Computed values

Ag2GeTe3 in Cmc2_1 by r2SCAN+rVV10 => mean phonon frequency (Ag) 79 cm-1, mean phonon frequency (Ge) 171 cm-1, mean phonon frequency (Te) 106 cm-1
HgCs2Se2 in Pbam by r2SCAN+rVV10 => mean phonon frequency (Cs) 55 cm-1, mean phonon frequency (Hg) 72 cm-1, mean phonon frequency (Se) 114 cm-1
marcasite ruthenium diphosphide by r2SCAN => mean phonon frequency (Ru) 226 cm-1, mean phonon frequency (P) 350 cm-1
Ca2CuO3 in Immm by r2SCAN => mean phonon frequency (Ca) 226 cm-1, mean phonon frequency (Cu) 235 cm-1, mean phonon frequency (O) 376 cm-1
CoCuF7 in Imma by r2SCAN+U => mean phonon frequency (Cu) 281 cm-1, mean phonon frequency (Co) 323 cm-1, mean phonon frequency (F) 313 cm-1
magnesium orthotellurate in R-3 by r2SCAN => mean phonon frequency (Mg) 316 cm-1, mean phonon frequency (Te) 272 cm-1, mean phonon frequency (O) 472 cm-1
Ga3Ti2Zr3 in P6_3/mcm by r2SCAN => mean phonon frequency (Zr) 154 cm-1, mean phonon frequency (Ti) 204 cm-1, mean phonon frequency (Ga) 165 cm-1
RuBi6O12 in P-1 by r2SCAN => mean phonon frequency (Bi) 103 cm-1, mean phonon frequency (Ru) 254 cm-1, mean phonon frequency (O) 337 cm-1
Zr3Ni4Bi2Sb2 in I-42m by r2SCAN => mean phonon frequency (Zr) 178 cm-1, mean phonon frequency (Ni) 193 cm-1, mean phonon frequency (Bi) 102 cm-1, mean phonon frequency (Sb) 145 cm-1
Y5Si4 in P2_1/c by r2SCAN => mean phonon frequency (Y) 134 cm-1, mean phonon frequency (Si) 240 cm-1
Sc2CF2 in P-3m1 by r2SCAN+rVV10 => mean phonon frequency (Sc) 264 cm-1, mean phonon frequency (C) 542 cm-1, mean phonon frequency (F) 292 cm-1
Ni20Mn3P6 in Fm-3m by r2SCAN => mean phonon frequency (Mn) 158 cm-1, mean phonon frequency (Ni) 192 cm-1, mean phonon frequency (P) 376 cm-1
TcRuLi4O6 in C2 by r2SCAN => mean phonon frequency (Li) 348 cm-1, mean phonon frequency (Ru) 249 cm-1, mean phonon frequency (Tc) 249 cm-1, mean phonon frequency (O) 443 cm-1
Al3O3N in Pnma by r2SCAN => mean phonon frequency (Al) 432 cm-1, mean phonon frequency (O) 513 cm-1, mean phonon frequency (N) 673 cm-1
Al4RhNi3 in P4/mmm by r2SCAN => mean phonon frequency (Ni) 167 cm-1, mean phonon frequency (Rh) 178 cm-1, mean phonon frequency (Al) 305 cm-1
Zr3Cu4Ge2 in P-62m by r2SCAN => mean phonon frequency (Zr) 164 cm-1, mean phonon frequency (Cu) 162 cm-1, mean phonon frequency (Ge) 196 cm-1